Computed values

crystal, space group, case, method, remark, result
MoSn2S6, R-3, -, rev-vdW-DF2, -, unit cell dimension a 6.397 angstrom; unit-cell parameter c 16.50 angstrom; volumetric mass density 4.478 g/cm^3; nearest-neighbor distance averaged over all atoms 2.467 angstrom; shortest Sn–X distance (X in the first shell) 2.623 angstrom; maximum distance from Sn to its first-shell neighbors 2.624 angstrom
alpha-Ti, P63/mmc, +1.5% uniaxial strain parallel to [0001], GGA-PBE, without LO-TO splitting, highest Γ-point phonon frequency 171 1/cm
GaSe, -, "sheet, +0.5% uniaxial strain along a shortest lattice vector", r²SCAN, -, E_vac − E_CBM 3.62 eV
Li3Ni3AgO8, R-3m, -, SevenNet-l3i5 (machine-learned potential), -, V/N 9.9 Å3/atom